Calculated properties

A surface Al atom (bonded to 3 O, and to N of the adsorbate; 0.4 Å above the adsorbate-free surface's top heavy atom) beside intact adsorbed NH on Al2O3(0001) (α phase, clean surface) (adsorbate coverage of 0.73 per nm²) was studied in r2SCAN+rVV10, where its distance from Al to its nearest bonded O neighbour equals 1.70 Å, its largest bond length d(Al–O) equals 1.82 Å and its Al–N bond length to the adsorbate equals 1.86 Å.